First-principles data

gas-phase ligand exchange between TaH2(CH3)Cl2 and SiH4 to form TaH3Cl2 and SiH3CH3; CCSD(T)//ωB97X-D3(BJ) (remark: not checked against measurements; its basis overbinds saddles with such heavy atoms, so the barrier is probably too low); activation enthalpy at 298 K relative to the separated reactants on the singlet surface 79.5 kJ mol⁻¹
a single Ga adatom on Si(111), with one H on each top Si atom; DFT-PBEsol (remark: the same calculation in r2SCAN+rVV10 missed its lab check on barriers); adatom migration barrier for hopping in the most favorable direction 0.125 eV
P-3m1 hexagonal La2O3 (0001) film, free-standing, 4 cation layers, indexed on a 3.9 × 3.9 × 6.1 Å cell, 2×2 cell, with 1 H2O taken up on each face per 53 Å² cell; LDA on r²SCAN+rVV10 geometries (remark: not checked against measurements; it may have no barrier to the lower form; only metastable); ΔE with bulk hexagonal (P-3m1) and free H2O at 0 K as references 253.8 meV per cation
orthorhombic Hf0.5Zr0.5O2(100) on amorphous SiO2, O atom (bonded to 1 Si at 1.65 Å, 1 Zr at 2.07 Å and 1 Hf at 2.47 Å; 3.6 Å from the defect's centre; at the interface) at an O vacancy with added 2 H (charge +2; 0.7 Å into the amorphous SiO2 from the interface) in a stack; PBEsol ΔSCF on HSE06 geometries (remark: atoms' shifts narrowly missed their lab check; one small model of the interface; the alloy is an ordered stand-in; includes a wider rearrangement of the stack); O 1s chemical shift relative to the same atom in the absence of the defect 0.62 eV; ΔE_B^initial(O 1s) vs. the same atom without the defect 0.67 eV; final-state component of the O 1s CLS vs. the same atom in the defect-free cell -0.05 eV